DFT results

When S-site Cl (next to 2 Nb and 1 W) in a sheet of NbWS₂Te₂ (1-in-12 replacement) is calculated with r²SCAN+SOC (remark: doubtful: the cells may differ in a second way, such as a distortion that only some of them made, so their differences needn't come from the stated change), the work function is 4.97 eV.
When V₁₀Co (space group C2/m) is calculated with r2SCAN meta-GGA, the shortest distance between two atoms is 2.476 Å.
We ran r2SCAN meta-GGA on Sb-site Sn (site 1 of 3) in Ba₂AgZn₃Sb₄ (space group C222) (1-in-12 replacement) and found that its lattice constant a is 7.092 Å, its lattice constant b is 7.109 Å, its lattice constant c is 10.57 Å, its mean distance from the doped site to its 4 nearest neighbours is 2.777 Å and its change in volume per atom is -0.150 %.
When a neutral Al vacancy (next to 4 Al, 4 Cu and 4 Mn) in Mn₃CuAl₄ (space group P4/mmm) (32-site supercell, all Δμ = 0 relative to the elemental phases) is calculated with DFT (PBEsol), the formation energy is 2.14 eV.